DFT results

S2 Se2 Te1 Zn5 (P1) | optPBE-vdW | ΔHf: -0.73 eV per atom